| crystal | space group | case | functional | remark | result |
|---|---|---|---|---|---|
| orthorhombic Hf₀.₅Zr₀.₅O₂(100)/amorphous SiO₂ stack | - | O atom (bonded to 1 H at 0.97 Å, 1 Zr at 2.13 Å and 1 Hf at 2.18 Å; bonded to the added H; 1.1 Å into the orthorhombic Hf0.5Zr0.5O2 from the interface) at interstitial H (charge +1; 0.4 Å into the orthorhombic Hf0.5Zr0.5O2 from the interface) in a stack | PBEsol ΔSCF on HSE06 geometries | atoms' shifts narrowly missed their lab check; one small model of the interface; the alloy is an ordered stand-in | core-level O 1s binding-energy shift (relative to the mean line inside the orthorhombic Hf0.5Zr0.5O2 without the defect) 2.08 eV; initial-state part of the O 1s shift (relative to the mean line inside the orthorhombic Hf0.5Zr0.5O2 without the defect) 1.20 eV; O 1s final-state shift relative to the mean line of the defect-free orthorhombic Hf₀.₅Zr₀.₅O₂ interior 0.88 eV |
| dehydrated amorphous SiO₂ with strained, exposed Si sites and 1.4 free OH/nm² | - | O atom (in C4H8O; bonded to C, and to Si of the surface) of reacted butanal (inserted into a surface Si-O bond), adsorbed at a surface density of 0.69 × 10¹⁴ per cm² | r2SCAN ΔSCF on r2SCAN+rVV10 geometries | not checked against measurements; one small patch, and a learned potential made the glass; the surface is metastable, as it has a lower form; other products may be lower | core-level O 1s binding-energy shift (relative to O bonded to C in gaseous butanal) -0.15 eV; initial-state part of the O 1s shift (relative to O bonded to C in gaseous butanal) 1.03 eV; final-state (screening) part of the O 1s shift (relative to O bonded to C in gaseous butanal) -1.18 eV |
| amorphous In-Ga-Zn-O (In:Ga:Zn = 3:1:2) | - | O atom (neighbours Zn at 1.89 Å (which has 4 O), Zn at 1.99 Å (5 O), In at 2.15 Å (5 O), In at 2.39 Å (4 O); 3.57 Å from the defect) at an O vacancy (charge 0; the missing O was bonded to 2 In and 1 Ga; nearest metals In at 1.7 Å, In at 1.9 Å, Ga at 2.3 Å, In at 3.3 Å and In at 3.7 Å) | r2SCAN ΔSCF | not checked against measurements; a learned potential made the glass; it may ionize in a larger cell | O 1s core-level binding energy shift relative to the O average in the defect-free film -0.46 eV |
| amorphous InGaZnO₄ with 6.9 OH groups/nm² | - | O atom (in HOZn; bonded to H and Zn, and to Zn of the surface) of the adsorbed product of the step O-ZnEt* + H2O → O-Zn(OH)* + C2H6 (earlier: ZnEt2 binds at O-H and loses Et as C2H6), adsorbed at a surface density of 0.86 × 10¹⁴ per cm² | PBEsol ΔSCF on r2SCAN+rVV10 geometries | not checked against measurements; one small patch, and a learned potential made the glass; the surface is metastable, as it has a lower form; the product may have lower forms | oxygen 1s core-electron binding energy shift (ΔCEBE) from O bonded to 2 H in gaseous H₂O -3.17 eV |
| amorphous In-Zn-O with In:Zn = 1:1 | - | O atom (of a hydroxyl; neighbours Zn at 2.17 Å (which has 5 O), In at 2.28 Å (6 O), In at 2.30 Å (6 O); H at 0.972 Å; 0.97 Å from the defect) at interstitial H (charge -1; as a hydroxyl; nearest metals In at 2.3 Å, In at 2.7 Å, Zn at 2.8 Å, In at 2.8 Å and Zn at 3.0 Å) | HSE06 ΔSCF on r2SCAN geometries | a learned potential made the glass; it may ionize in a larger cell; metals trap two of the electrons, and in HSE06 such forms are almost never as stable as charge +1; includes a lasting rearrangement of the glass; without the cell's charged background, about 0.2 eV higher per unit of positive charge | O 1s core-level binding energy shift relative to the O average in the defect-free film 1.26 eV |
| H–Si(100)(2×1) with one Si–H bond per dimer atom | - | O atom (in O3Ru; bonded to Ru, and to 2 Si of the surface; one of 2 alike) of reacted RuO4 (split into O2Ru (on Si) and 2 × O (on Si)), adsorbed at a surface density of 0.85 × 10¹⁴ per cm² | HSE06 ΔSCF on r2SCAN+rVV10 geometries | not checked against measurements; other products may be lower | ΔEB(O 1s) relative to Ru-bonded O in RuO₄ gas -3.19 eV |
| amorphous Ga-Zn-O with Ga:Zn = 2:1 | - | O atom (neighbours Ga at 1.85 Å (which has 4 O), Ga at 1.86 Å (4 O), Ga at 1.93 Å (3 O); 3.13 Å from the defect) at an O vacancy (charge 0; the missing O was bonded to 3 Ga; nearest metals Ga at 1.4 Å, Ga at 1.6 Å, Ga at 2.3 Å, Ga at 3.4 Å and Zn at 3.4 Å) | LAK ΔSCF on r2SCAN geometries | not checked against measurements; a learned potential made the glass | O 1s core-level binding energy shift relative to the O average in the defect-free film 0.27 eV |
| amorphous In-Ga-Zn-O (In:Ga:Zn = 2:1:1) | - | O atom (neighbours Zn at 1.89 Å (which has 3 O), Zn at 1.99 Å (4 O), In at 2.16 Å (4 O), In at 2.28 Å (6 O); 2.69 Å from the defect) at an O vacancy (charge 0; the missing O was bonded to 2 In and 2 Zn; nearest metals Zn at 1.6 Å, In at 1.9 Å, In at 2.2 Å, Zn at 2.4 Å and In at 3.5 Å) | r2SCAN ΔSCF | not checked against measurements; a learned potential made the glass | O 1s core-level binding energy shift relative to the O average in the defect-free film 0.48 eV |
| pristine α-Al₂O₃(0001) | - | O atom (bonded to C, and to Al of the surface) of intact adsorbed acetic acid, adsorbed at a surface density of 0.73 × 10¹⁴ per cm² | HSE06 ΔSCF on r2SCAN+rVV10 geometries | not checked against measurements; at best metastable, as a reacted form is lower; less sure, as electrons probably drifted into a level that the hole pulls down | ΔEB(O 1s) relative to C-bonded O in AcOH gas 1.14 eV |
| anatase TiO₂ | - | F-H pair (F_O–Hᵢ), charge +2, atom: O with 1 H at 0.98 Å and 3 Ti at 2.08 to 2.19 Å, 1.0 Å from the defect | r2SCAN ΔSCF | such values missed their lab check | change in oxygen 1s binding energy from its perfect-crystal value 1.89 eV; initial-state component of the oxygen 1s XPS chemical shift, referenced to the defect-free host 0.91 eV; final-state relaxation contribution to the O 1s BE shift from the perfect-lattice value 0.98 eV |
| amorphous-Al₂O₃/SnO(001) stack | - | O atom (bonded to 4 Al at 1.79 to 2.17 Å; 5.7 Å into the amorphous Al2O3 from the interface) in a stack | PBEsol ΔSCF on HSE06+D3(BJ) geometries | atoms' shifts narrowly missed their lab check; one small model of the interface; includes this model's interface dipole | EB − ⟨EB⟩ for O 1s (average taken inside the SnO) 1.78 eV; initial-state ΔBE(O 1s) vs. mean line in the SnO interior -0.03 eV; final-state (relaxation) component of the O 1s chemical shift referenced to the mean peak position inside the SnO 1.81 eV |
| cubic Y₂O₃ | Ia3̄ | interstitial H, charge +1, atom: O with 1 H at 0.99 Å, 4 Y at 2.36 to 2.68 Å and 1 O at 2.74 Å, 1.0 Å from the defect | HSE06 ΔSCF on r2SCAN geometries | such values missed their lab check; r2SCAN's shift here is within 25% of that measured for like bonds | change in oxygen 1s binding energy from its perfect-crystal value 2.85 eV |
| amorphous In-Ga-Zn-O (In:Ga:Zn = 4:2:3) | - | O atom (of a hydroxyl; neighbours In at 2.23 Å (which has 5 O), In at 2.26 Å (6 O), In at 2.31 Å (5 O); H at 0.995 Å; 1.0 Å from the defect) at interstitial H (charge +1; as a hydroxyl; nearest metals In at 2.6 Å, In at 2.6 Å, In at 2.7 Å, Ga at 2.8 Å and In at 3.0 Å) | HSE06 ΔSCF on r2SCAN geometries | a learned potential made the glass; without the cell's charged background, about 0.2 eV higher per unit of positive charge | O 1s core-level binding energy shift relative to the O average in the defect-free film 1.46 eV |
| amorphous In-Zn-O with In:Zn = 1:2 | - | O atom (neighbours Zn at 2.01 Å (which has 4 O), Zn at 2.03 Å (5 O), In at 2.05 Å (4 O), In at 2.25 Å (4 O); 2.44 Å from the defect) at an O vacancy (charge 0; the missing O was bonded to 4 In; nearest metals In at 1.7 Å, In at 1.8 Å, In at 2.5 Å, Zn at 2.9 Å and In at 2.9 Å) | LAK ΔSCF on r2SCAN geometries | not checked against measurements; a learned potential made the glass; includes a lasting rearrangement of the glass | O 1s core-level binding energy shift relative to the O average in the defect-free film 0.09 eV |
| bilayer of a-Al₂O₃ on top of a-InGaZn₄O₇ | - | O atom (bonded to 3 Al at 1.77 to 1.94 Å; 4.7 Å from the defect's centre; 3.6 Å into the amorphous Al2O3 from the interface) at an O vacancy with added 2 H (charge +4; 0.1 Å into the amorphous InGaZn4O7 from the interface) in a stack | HSE06 ΔSCF | atoms' shifts narrowly missed their lab check; one small model of the interface; includes a wider rearrangement of the stack; the passivant doesn't stay bonded at the defect | O 1s binding energy shift with respect to the same atom without the defect 1.81 eV |
| cubic In₂O₃ | - | Al-C pair (Al_In–C_O), charge +2, on the In site with 6 O at 2.13 to 2.23 Å, atom: O with 1 C at 1.29 Å and 2 In at 2.26 to 2.40 Å, 1.3 Å from the defect | r2SCAN ΔSCF | such values missed their lab check; less sure, as charge may have moved towards the hole | change in oxygen 1s binding energy from its perfect-crystal value 2.95 eV; final-state relaxation contribution to the O 1s BE shift from the perfect-lattice value 0.36 eV |